Calculated properties

crystal  symmetry  case  functional  ΔE vs. the undeformed cell [meV per atom]  ⟨σ_∥⟩ (tension positive) [GPa]
tetragonal Al2SrTe4  No. 97  -1.5% (001) biaxial strain  MACE-MPA-0 (machine-learned potential)  2.124  -0.681